| Crystal | Symmetry | Theory | Perceptual lightness L* | CIELAB a* (+ red, − green) | b* value | Metric chroma C*_ab |
|---|---|---|---|---|---|---|
| ThMgGe2 | I4/mmm, tetragonal | r²SCAN | 77 | 1 | -6 | 6 |
| CaZr2Ir3 | P4/mmm, tetragonal | r²SCAN | 72 | 8 | 6 | 10 |